Computed values

Crystal  Symmetry  Functional  Result  observed
Ti2TcO6  P2/m  DFT (r2SCAN)  calculated density 5.03 g/cm³; formation energy with respect to competing phases 13 meV atom⁻¹; atomisation energy per atom 6.39 eV/atom; N(EF) 0.00 per eV per atom  -
CaFeRuO4  Pmmn  r²SCAN+U  calculated density 5.08 g/cm³  -
Sb2Se3  C2/m  r²SCAN+rVV10  calculated density 5.75 g/cm³; formation energy with respect to competing phases 16 meV atom⁻¹; atomisation energy per atom 3.01 eV/atom  Sb2Se3 (Pnma): density 5.848 g/cm³, cohesive energy 2.82 eV per atom (heats of formation)
Co2ClF3  P42/m  r²SCAN+U+rVV10  calculated density 4.35 g/cm³; formation energy with respect to competing phases 32 meV atom⁻¹  -
Co3Sn3As4 (cobalt tin arsenide)  Pc  r²SCAN+rVV10  calculated density 7.76 g/cm³; formation energy with respect to competing phases 49 meV atom⁻¹; atomisation energy per atom 3.90 eV/atom; N(EF) 0.36 per eV per atom  -
Tl4TiO4  I-4  DFT (r2SCAN)  calculated density 7.99 g/cm³; formation energy with respect to competing phases 67 meV atom⁻¹; atomisation energy per atom 4.25 eV/atom  -
Mn3AlAs3 (manganese aluminum arsenide)  Cmcm  r²SCAN+rVV10  calculated density 5.63 g/cm³; formation energy with respect to competing phases 343 meV atom⁻¹; atomisation energy per atom 3.45 eV/atom; N(EF) 0.40 per eV per atom  -
AlRuO3 (aluminum ruthenium oxide)  R32  DFT (r2SCAN)  calculated density 6.18 g/cm³; formation energy with respect to competing phases 103 meV atom⁻¹; atomisation energy per atom 5.77 eV/atom  -
Y3SbAs2  P-3m1  DFT (r2SCAN)  calculated density 5.66 g/cm³; atomisation energy per atom 5.10 eV/atom; N(EF) 0.11 per eV per atom  -
intermetallic CrRuAl3  P3m1  DFT (r2SCAN)  calculated density 4.78 g/cm³; formation energy with respect to competing phases 253 meV atom⁻¹; atomisation energy per atom 4.41 eV/atom; N(EF) 0.43 per eV per atom  -
NdCrAsO  P4/nmm  DFT (r2SCAN)  calculated density 6.57 g/cm³; formation energy with respect to competing phases 16 meV atom⁻¹; N(EF) 0.45 per eV per atom  -
Ta5PtC4 (tantalum platinum carbide)  P63/mmc  DFT (PBEsol)  calculated density 15.64 g/cm³; formation energy with respect to competing phases 50 meV atom⁻¹; N(EF) 0.50 per eV per atom  -
intermetallic CoNiIr2  I-4m2  DFT (r2SCAN)  calculated density 16.64 g/cm³; formation energy with respect to competing phases 35 meV atom⁻¹; atomisation energy per atom 5.89 eV/atom; N(EF) 0.73 per eV per atom  -
intermetallic NdAlBi2  P-1  r²SCAN+rVV10  calculated density 8.77 g/cm³; formation energy with respect to competing phases 41 meV atom⁻¹; N(EF) 0.31 per eV per atom  -
intermetallic Ag3Sn5Bi2  P-3m1  r²SCAN+rVV10  calculated density 7.49 g/cm³; formation energy with respect to competing phases 26 meV atom⁻¹; atomisation energy per atom 3.17 eV/atom; N(EF) 0.14 per eV per atom  -
Y5B2  Cmmm  DFT (r2SCAN)  calculated density 4.49 g/cm³; formation energy with respect to competing phases 33 meV atom⁻¹; atomisation energy per atom 4.95 eV/atom; N(EF) 0.60 per eV per atom  -